Simulation summary

With TASK on r2SCAN geometries, we obtain for Si₃Ge (space group P-4m2) with 12.5% of the Ge atoms replaced by Te (1.5×10²¹ cm⁻³) (non-SOC calculation, ordered alloy host at its undoped r2SCAN lattice constants, periodic neutral impurity array) (remark: not checked against measurements) a band velocity relative to the undoped band's (corrected for the array's band folding, at the Fermi surface) of 0.96, a spectral weight kept by the unfolded band (at the Fermi surface) of 70 %, a share of the band on Te (at the Fermi surface) of 14 % and a share of the band on the replaced atom before doping (at the Fermi surface) of 4.5 %. Calculations on aqueous-phase ligand substitution ([NbO(OH)₄(H₂O)]⁻ + Cl⁻ + H⁺ ⇄ [NbOCl(OH)₃(H₂O)]⁻ + H₂O) with LC-ωPBE-D3(BJ)/SMD//B3LYP-D4 with no outer waters and a literature proton hydration energy (remark: not checked against measurements, and ωB97M-V/SMD's mean absolute error on binding constants is 8.1 log units) yield a log10 of the equilibrium constant at 25 °C of 13.2. Calculations on the gas-phase reaction Si(NMe2)3(acac) → Si(NMe2)2(acac) + NMe2 (acac: acetylacetonato) with a collision-limit estimate on ωB97M(2)//PBE0-D3(BJ) (remark: not checked against measurements) yield a log10 of an upper bound on the high-pressure rate constant in s⁻¹ (200 °C) of -4.2, a log10 of an upper bound on the high-pressure rate constant in s⁻¹ (300 °C) of 0.0 and a log10 of an upper bound on the high-pressure rate constant in s⁻¹ (400 °C) of 2.9. Calculations on Sr-substituted polar orthorhombic ZrO₂ with Sr on 3.12% of cation sites and 1.56% of the O sites vacant to compensate it ((001) thin film under +3% biaxial strain, one quasirandom Zr₃₁SrO₆₃ supercell) with GGA-PBEsol (remark: not checked against measurements) yield a mean static permittivity (at fixed strain) of 31.5, a static permittivity normal to the film (at fixed strain) of 33.3, a mean optical permittivity of 5.42, a static permittivity along the long axis a (at fixed strain) of 24.3, a static permittivity along b (at fixed strain) of 37.0 and a static permittivity along the polar axis c (at fixed strain) of 33.3. Calculations on the aqueous ScF₂(H₂O)-OSc(OH)₂(H₂O) + HF + H₃O⁺ reaction (Sc–O cleavage, Sc₂O₃ cluster model) (3 more waters included explicitly, 1 mol dm⁻³ etchant with its components already associated, metal first takes up the new ligand) with ωB97M-V/C-PCM//B3LYP-D4 (remark: this method missed its lab check; the change with temperature is unreliable; the metal has fewer neighbors than in many solids, so may react far more easily than its film; the metal may hold too few waters; ωB97M-V's barriers on metals are below measured ones; forms with a further bridge, which can be much lower, were left out) yield a log10 of the Eyring rate per bond in s⁻¹ (80 °C, 1 mol/L of preassociated etchant) of 5.1. Calculations on the reaction MeSO3H → O3SMe* + H* (by O-H scission, opening one of the surface's Si-O bonds; MeSO3H = methanesulfonic acid) on methyl-functionalized amorphous SiO₂ (model of SiOCH) with 2.8 Si-CH₃/nm² and 1.4 OH/nm² (1.45 nm² periodic slab model) with HSE06-D3(BJ)//r2SCAN+rVV10 (remark: r2SCAN+rVV10 missed its lab check on barriers; one patch of a glass that a learned potential made; the slab may have a lower form) yield an activation barrier (from the adsorbed state) of 1.54 eV and a transition-state energy (relative to the separated reactants) of 0.47 eV. Calculations on the reaction MoO2Cl2 → MoO2Cl* + Cl* at a full inhibitor layer of (dimethylamino)trimethylsilane (bound by SiMe3(NMe2) + H* → SiC3H9* + C2H7N; 2.5 per nm²), less one molecule per cell, on amorphous HfO2 with 6.7 OH per nm² (1.19 nm² cell) with optB88-vdW//r2SCAN+rVV10 (remark: not checked against measurements; one patch of a glass that a learned potential made) yield a reaction energy (from the separated reactants to the adsorbed products) of -1.62 eV. With r2SCAN+rVV10, we obtain for the reaction O-[C6H11]* + MoCl5 → O-MoCl4* + [C6H11]Cl at a full inhibitor layer of 3-hexyne (bound by hexyne + H* → C6H11*; 2.7 per nm²), less one molecule per cell, on amorphous MoO3 with 4.1 OH per nm² (a model of molybdenum's native oxide) (1.46 nm² cell) (remark: not checked against measurements; one patch of a glass that a learned potential made) a reaction energy (from the separated reactants to the separated products) of 0.36 eV.